Computed values

## Mo4SSe7 in Pm, No. 6, -1.5% equibiaxial strain in (001)
GFN1-xTB (tight binding) results
remark: doubtful: it relaxed to a cell whose proportions differ from the given one's by over 8%
electron band mass: 1.03 m_e

## S in P3_221, No. 154, external pressure of 3 GPa
DFT (LDA) results
electron band mass: 0.71 m_e

## InAl3O6 in Cm, No. 8
DFT (PBEsol) results
electron band mass: 0.34 m_e

## CsTlCl3 in Fm-3m, No. 225
rSCAN results
electron band mass: 0.31 m_e

## Hf3ZrO8 in P1, No. 1
DFT (PBEsol) results
electron band mass: 1.33 m_e

## PbFe2HfO6 in R3
DFT (PBE) results
remark: doubtful
electron band mass: 8.49 m_e

## willemite-II Si3N4
DFT (PBEsol) results
remark: doubtful: the k-points may have missed a band edge, or a crossing of bands
electron band mass: 0.58 m_e
observed: Si3N4 (amorphous): electron mass 0.5 m_e (film, approximate value)

## La2LuAl3O9 in P-3m1, No. 164
DFT (r2SCAN) results
electron band mass: 0.53 m_e